First-principles data

Ba2Sr3Ga4 (space group P21/c) | r²SCAN | Ba 5p PDOS per atom integrated over occupied states 6.0 | mean energy of the filled barium 5p states measured from the Fermi level -14.13 eV | Ga 4s PDOS per atom integrated over occupied states 1.5 | mean energy of the filled gallium 4s states measured from the Fermi level -5.75 eV | Ga 4p PDOS per atom integrated over occupied states 3.0 | mean energy of the filled gallium 4p states measured from the Fermi level -1.22 eV